At the r2SCAN meta-GGA level, intermetallic V₆Bi (P4/nmm) shows a net magnetization of 0.0 Bohr magnetons per atom. At the r2SCAN meta-GGA level, intermetallic CaNi₄Sn₂ (I4/mcm) shows a maximum zone-center phonon frequency without the nonanalytic correction of 265 cm⁻¹, a frequency of the lowest-lying optical mode of 89 cm⁻¹ and an in-phase vibration frequency of Ca and its periodic replicas of 157 cm⁻¹. According to r2SCAN meta-GGA, RbBaSb (F-43m) has a ΔEf of -0.7 eV/atom. According to HSE06 hybrid DFT, CsCuGeSe₃ (P42₁2) has a ΔEf of -0.7 eV/atom. According to r2SCAN meta-GGA, the chromium tin sulfide Cr₃SnS₈ (R3̄m) (remark: the magnetic order is undecided) has a net magnetization of 0.5 Bohr magnetons per atom. At the Eliashberg theory (on r²SCAN's linear response, with PBEsol's spin-orbit correction) level, Sc4Te4Se (C2/m) shows a r2SCAN electronic specific heat coefficient γ, including any spin-orbit correction of 14.14 mJ/(mol K²), an anisotropic Migdal–Eliashberg critical temperature Tc (r²SCAN, SOC-corrected where applicable) of 0.3 K, a λ of 0.38, a superconducting critical temperature Tc from the isotropic Eliashberg equations of 0.2 K, a clean-limit London penetration depth (r2SCAN, with any spin-orbit correction) of 84 nm and a r2SCAN superconducting coherence length in the clean limit, including any spin-orbit correction of 2164 nm. According to HSE06 hybrid DFT, SeOF₂ (Pca2₁) has a computed direct gap Eg^dir of 5.54 eV and a computed energy gap including spin-orbit interaction of 5.53 eV. At the Eliashberg theory (on r²SCAN's linear response, with PBEsol's spin-orbit correction) level, the platinum copper zinc hydride Pt₃Cu₂ZnH₂ (P4/mmm) (spin-orbit: if heavy) shows a r2SCAN superconducting coherence length in the clean limit, including any spin-orbit correction of 342 nm, a r2SCAN pairing gap variation over the Fermi surface, with spin-orbit correction if any of 209 % and a λ × mean-squared phonon energy from r2SCAN (SOC correction included, if any) of 1536 meV². At the Boltzmann equation in r²SCAN+rVV10 level, ZnInNS (Pmn2₁) (temperature: 300, grain: 20) shows an isotropic average of the lattice thermal conductivity tensor at 300 K (Boltzmann transport, r2SCAN meta-GGA) of 27.61 W/(m·K), a lowest directional κL at 300 K (r2SCAN, phonon BTE) of 23.48 W/(m·K), a ratio of largest to smallest principal lattice thermal conductivity at 300 K from the phonon Boltzmann equation at the r²SCAN level of 1.38, a mean phonon Γ/ω at 300 K (r2SCAN BTE) of 0.72 %, a Wigner coherence term as a fraction of the total lattice thermal conductivity at 300 K (r2SCAN, Boltzmann transport) of 0.23 % and an average κ_lat (r2SCAN+vdW, 300 K, grain size 20 nm) of 4.72 W/(m·K). According to r2SCAN meta-GGA, the hafnium titanium oxide HfTi₂O₆ (Pbcn) has an atomic volume of 10 Å³/atom. At the HSE06 hybrid DFT level, SrB₄S₇ (Pmn2₁) (temperature: 300) shows a largest eigenvalue of the κl tensor at 300 K (HSE06 + BTE) of 5.60 W/(m·K), a mean lattice contribution to the thermal conductivity at 300 K with all elements monoisotopic (Boltzmann equation, HSE06) of 4.54 W/(m·K), a HSE06-BTE ratio of four-phonon to total scattering for heat-conducting modes at T = 300 K of 7.3 %, a mean free path above which phonons carry half of the heat at 300 K (Boltzmann transport, HSE06) of 11.0 nm, a lattice contribution to the a-axis thermal conductivity at 300 K (HSE06 + BTE) of 2.84 W/(m·K) and a phononic thermal conductivity κph parallel to the crystallographic b axis at 300 K from the BTE at the HSE06 level of 4.75 W/(m·K). According to r2SCAN meta-GGA, Cs₄Zn₆Ga₄SnBi₁₂ (I4̄3m) has an atomic volume of 32 Å³/atom.